Computed values

Formula, Symmetry, System, Functional, Remark, Result, experiment
FeBi2ScO6, R3, +2.25% biaxial strain in the (0001) plane, PET-OMat-S (machine-learned potential), not the ground state, strain energy 11.25 meV/atom; mean in-plane stress (negative in compression) 5.669 GPa, -
GaY2N3, I4/mmm, -, DFT-PBEsol, -, lowest optical-branch frequency at the BZ center (negative for an imaginary mode) -250.8 cm^-1, -
MgNaKF4, I4mm, -1.2% biaxial strain in the (001) plane, SevenNet-l3i5 (machine-learned potential), -, atomic volume 14 Å3/atom, -
tin(II) selenide (SnSe), Cmcm, -1% uniaxial strain along [100], DFT-r2SCAN, -, hole conductivity effective mass (directional harmonic mean) 0.136 m0, "unstrained SnSe (orthorhombic, Pnma): hole mass 0.15 m_e (density-of-states)"